Computed values

When TiSiO4 (I41/a) (+3% uniaxial strain along [110]) is calculated with GW (G₀W₀@r2SCAN), the theoretical VBM–CBM gap is 3.99 eV.